Calculated properties

With r²SCAN, we obtain for Nb4B2SnTe (P-6m2) a density of states within about 0.2 eV of the Fermi level of 0.378 states/eV per atom.

With r2SCAN-L, we obtain for MgB (R-3m) a density of states within about 0.2 eV of the Fermi level of 0.226 states/eV per atom, a mean Fermi velocity of 6.978 10⁵ m/s, a Drude plasma energy (mean over directions) of 5.661 eV, a Drude plasma energy (in the basal plane) of 6.069 eV, a Drude plasma energy (along c) of 4.741 eV and a resistivity times mean free path, ρλ (mean over directions) of 13.17 10⁻¹⁶ Ω m².

With PBEsol, we obtain for tetragonal MoRu2Ni2 (I4mm) a density of states within about 0.2 eV of the Fermi level of 1.176 states/eV per atom, a shear modulus (Hill average) of 121.7 GPa, a Young's modulus (Hill average) of 318.9 GPa, an elastic constant C11 of 449.0 GPa, an elastic constant C12 of 174.3 GPa and an elastic constant C13 of 229.1 GPa.

With LDA, we obtain for trigonal Ga3AlP2Sb2 (P3m1) (on the lattice of Ga3AlAs2Sb2) a density of states within about 0.2 eV of the Fermi level of 0.050 states/eV per atom.

With r2SCAN+rVV10, we obtain for tetragonal Co2HfSi2 (I4/mmm) (+1.5% biaxial strain in the (100) plane) a density of states within about 0.2 eV of the Fermi level of 0.417 states/eV per atom, an energy relative to the unstrained cell of 6.809 meV/atom and a mean in-plane stress, positive in tension of 5.505 GPa.

With WC, we obtain for L12 PtCo3 a density of states within about 0.2 eV of the Fermi level of 1.198 states/eV per atom, a mean Fermi velocity of 3.297 10⁵ m/s, a spin polarisation near the Fermi level of -67.09 %, a shear modulus (Hill average) of 117.6 GPa, a Young's modulus (Hill average) of 304.8 GPa and an elastic constant C11 of 336.6 GPa.

With HSE06, we obtain for Ta2W2MoN5 (P3m1) a density of states within about 0.2 eV of the Fermi level of 0.355 states/eV per atom.

Calculations on rhombohedral SnGe4 (R3m) (-1.6% uniaxial strain along [0001]) with HSE06 yield a density of states within about 0.2 eV of the Fermi level of 0.024 states/eV per atom, an energy relative to the unstrained cell of 2.706 meV/atom and a uniaxial stress, positive in tension of -2.155 GPa.

With BEEF-vdW, we obtain for CaMgGa3 (I-4m2) (on the lattice of CaZnGa3) a density of states within about 0.2 eV of the Fermi level of 0.251 states/eV per atom.

Calculations on rhombohedral As4Te3 (R-3m) (at 1.5 GPa) with WC yield a density of states within about 0.2 eV of the Fermi level of 0.103 states/eV per atom.

With AM05, we obtain for cubic TiPdZnIn (F-43m) a density of states within about 0.2 eV of the Fermi level of 0.550 states/eV per atom and a mean Fermi velocity of 3.756 10⁵ m/s.

Calculations on SrPd2As2 (I4/mmm) with SCAN yield a density of states within about 0.2 eV of the Fermi level of 0.374 states/eV per atom.

Calculations on HP-LaPdSn (+3% uniaxial strain along [11-20]) with LDA yield a density of states within about 0.2 eV of the Fermi level of 0.303 states/eV per atom.

Calculations on full-Heusler TiRu2Al with r²SCAN yield a density of states within about 0.2 eV of the Fermi level of 0.881 states/eV per atom, a mean Fermi velocity of 3.471 10⁵ m/s, a Drude plasma energy (mean over directions) of 4.880 eV and a resistivity times mean free path, ρλ (mean over directions) of 8.260 10⁻¹⁶ Ω m².

Calculations on monoclinic Ge7C (Cm) (on the lattice of Si7C) with r²SCAN yield a density of states within about 0.2 eV of the Fermi level of 0.092 states/eV per atom.

Calculations on cubic LaCu3B (Pm-3m) (on the lattice of LaRh3B) with PBEsol yield a density of states within about 0.2 eV of the Fermi level of 0.562 states/eV per atom.